Calculated properties

Formula & Functional & Remark & Result & measured \\
\hline
InₓAl₁₋ₓSb (x = 0.6875)/In₀.₉₃₇₅Al₀.₀₆₂₅As₀.₁₂₅Sb₀.₈₇₅ interface on InSb(001) & HSE06 with spin–orbit coupling & a layer has next to no gap & electron barrier from the first layer into the second -0.426 eV; hole barrier from the first layer into the second -0.0401 eV; calculated first layer's gap 0.448 eV; calculated second layer's gap -0.0179 eV & - \\
Si₁₋ₓGeₓ (x = 0.0625)/Si₁₋ₓGeₓ (x = 0.59375) interface on Si(001) & HSE06 with spin–orbit coupling & - & electron barrier from the first layer into the second 0.194 eV; hole barrier from the first layer into the second -0.554 eV; calculated first layer's gap 1.07 eV; calculated second layer's gap 0.713 eV & - \\
In0.3125Ga0.6875N/In0.1875Ga0.8125N on ZnO(0001) & HSE06 with spin–orbit coupling & - & electron barrier from the first layer into the second 0.282 eV; calculated first layer's gap 1.98 eV; calculated second layer's gap 2.40 eV & - \\
In₀.₃₁₂₅Al₀.₂₅Ga₀.₄₃₇₅P/In₀.₅Al₀.₁₈₇₅Ga₀.₃₁₂₅P interface on GaAs(001) & HSE06 with spin–orbit coupling & - & electron barrier from the first layer into the second 0.0844 eV; hole barrier from the first layer into the second 0.0320 eV; calculated first layer's gap 2.04 eV; calculated second layer's gap 2.16 eV & - \\
In₀.₅₆₂₅Ga₀.₄₃₇₅As₀.₂₅P₀.₇₅/Al₀.₁₈₇₅Ga₀.₈₁₂₅As₀.₅₆₂₅P₀.₄₃₇₅ interface on GaAs(001) & HSE06 with spin–orbit coupling & - & electron barrier from the first layer into the second 0.300 eV; hole barrier from the first layer into the second -0.00961 eV; calculated first layer's gap 1.52 eV; calculated second layer's gap 1.81 eV & - \\
In₀.₁₈₇₅Al₀.₃₁₂₅Ga₀.₅As₀.₃₇₅P₀.₆₂₅/GaAs₁₋ₓPₓ (x = 0.1875) interface on GaAs(001) & HSE06 with spin–orbit coupling & - & electron barrier from the first layer into the second -0.126 eV; hole barrier from the first layer into the second -0.380 eV; calculated first layer's gap 1.97 eV; calculated second layer's gap 1.46 eV & - \\
GaP/AlP interface on GaAs₀.₆₈₇₅P₀.₃₁₂₅(001) & HSE06 with spin–orbit coupling & - & electron barrier from the first layer into the second -0.402 eV; hole barrier from the first layer into the second 0.624 eV; calculated first layer's gap 1.79 eV; calculated second layer's gap 2.01 eV & the interface of AlP with GaP (zincblende): valence band offset = 0.55 eV (GaP's edge is the higher) \\
β-(InₓGa₁₋ₓ)₂O₃ (x = 0.125)/β-AlGaO₃ interface on β-Al₀.₂₅Ga₁.₇₅O₃(010) & a dielectric-dependent hybrid with spin–orbit coupling & - & electron barrier from the first layer into the second 1.35 eV; calculated first layer's gap 4.88 eV; calculated second layer's gap 6.19 eV & - \\
Ge/Ge₁₋ₓSnₓ (x = 0.0625) interface on Ge(110) & HSE06 with spin–orbit coupling & - & electron barrier from the first layer into the second -0.0979 eV; hole barrier from the first layer into the second -0.136 eV; calculated first layer's gap 0.716 eV; calculated second layer's gap 0.482 eV & - \\
Si/Si₁₋ₓGeₓ (x = 0.3125) interface on Si(110) & HSE06 with spin–orbit coupling & - & electron barrier from the first layer into the second 0.0655 eV; hole barrier from the first layer into the second -0.341 eV; calculated first layer's gap 1.12 eV; calculated second layer's gap 0.848 eV & - \\
GaP0.9375Sb0.0625/GaP on GaP(001) & HSE06 with spin–orbit coupling & - & electron barrier from the first layer into the second 0.0527 eV; hole barrier from the first layer into the second 0.274 eV; calculated first layer's gap 1.89 eV; calculated second layer's gap 2.22 eV & - \\
ZnₓCd₁₋ₓSe (x = 0.375)/Hg₀.₁₂₅Zn₀.₅₆₂₅Cd₀.₁₈₇₅Mg₀.₁₂₅Se interface on InP(001) & HSE06 with spin–orbit coupling & - & electron barrier from the first layer into the second 0.0930 eV; hole barrier from the first layer into the second -0.0104 eV; calculated first layer's gap 1.62 eV; calculated second layer's gap 1.70 eV & - \\